compound  case  functional  remark  lower limit of log10 of the uptake rate on Ru(0001) over that on SiOCH (150 °C)  lower limit of log10 of the uptake rate on Ru(0001) over that on SiOCH (250 °C)  lower limit of log10 of the uptake rate on Ru(0001) over that on SiOCH (350 °C)  upper limit of log10 of the uptake rate on Ru(0001) over that on SiOCH (150 °C)  upper limit of log10 of the uptake rate on Ru(0001) over that on SiOCH (250 °C)  upper limit of log10 of the uptake rate on Ru(0001) over that on SiOCH (350 °C)
bare Ru(0001) versus methylated amorphous SiO2 (a model of SiOCH), with 2.8 Si-CH3 and 1.4 OH per nm²  initial uptake of tricarbonyl(1,3-cyclohexadiene)ruthenium after the inhibitor (dimethylamino)trimethylsilane (100 Pa; a full layer wherever it stays), precursor at 10 Pa  transition-state theory on optB88-vdW//r²SCAN+rVV10 (no better than guessing on published processes)  r2SCAN+rVV10 missed its lab check on sticking probabilities; first steps on ideal surfaces, not a film's selectivity; one patch of a glass that a learned potential made; the limits are for a further step that takes 1 s or no time; the slab may have a lower form; this approach missed its lab check on selectivity; uptake on Ru(0001) is rough; uptake on SiOCH may be too low  15.1  12.1  10.1  43.7  35.4  29.8